First-principles data

* the reaction Mo((CH3)3CN)2Cl2* → Mo((CH3)3CN)Cl2* + (CH3)3CN* on Mo(110) precovered with 11.4 O per nm², 1.75 nm² cell: rev-vdW-DF2 (remark: this method missed its lab check on clean surfaces' barriers; the layer has a lower arrangement that the search missed; the layer rearranges into a higher form than its reference, and a lower one may exist) apparent activation energy relative to the gas-phase reactant -1.08 eV
* reaction HCOOH* → HCO* + OH* on Rh(211) precovered with 1.7 acac per nm², 1.78 nm² cell, acac: acetylacetonate: optB88-vdW//rev-vdW-DF2 (remark: the same calculation in rev-vdW-DF2 missed its lab check on clean surfaces' barriers; any barrier to entering the layer is left out) apparent activation energy relative to the gas-phase reactant -0.52 eV
* reaction Ir(EtCp)(cod)* → Ir(cyclo[CCH2CH2CHCHCH2CH2CH])(EtCp)* + H* on Ir(211) precovered with 7.7 O per nm², 1.82 nm² cell, cod: 1,5-cyclooctadiene: rev-vdW-DF2 (remark: this method missed its lab check on clean surfaces' barriers; the barrier may be too high, as the path starts above the reactants' lowest state; any barrier to entering the layer is left out) apparent activation energy relative to the gas-phase reactant -0.24 eV
* reaction HCOOH* → HCO* + OH* on Ru(10-15) precovered with 1.2 dmbd per nm², 1.69 nm² cell, dmbd: 2,3-dimethylbutadiene: optB88-vdW//rev-vdW-DF2 (remark: the same calculation in rev-vdW-DF2 missed its lab check on clean surfaces' barriers; any barrier to entering the layer is left out) apparent activation energy relative to the gas-phase reactant -0.98 eV